Computed values

crystal & case & functional & remark & log10 uptake-rate ratio, Cu(111) over SiO$_2$, at 150 °C (lower bound) & upper bound for the uptake rate on Cu(111) relative to that on SiO$_2$, as log10, at 150 °C \\
\hline
bare Cu(111) versus amorphous SiO2 with 4.1 OH per nm² & initial uptake of dichlorobis(cyclopentadienyl)hafnium after the inhibitor acetic acid (100 Pa; a full layer wherever it stays), precursor at 10 Pa & transition-state theory on optB88-vdW//r²SCAN+rVV10 (no better than guessing on published processes) & r2SCAN+rVV10 missed its lab check on sticking probabilities; first steps on ideal surfaces, not a film's selectivity; one patch of a glass that a learned potential made; the limits are for a further step that takes 1 s or no time; the reference surface relaxed to a lower form; the slab has a lower form; this approach missed its lab check on selectivity; uptake on Cu(111) is rough; uptake on SiO2 is rough & -2.3 & 14.5 \\